Within r2SCAN with HSE06 band edges, NiTl on amorphous ZrO2 (remark: a learned potential made the glass; doubtful) is found to have a hole barrier of 3.975 eV.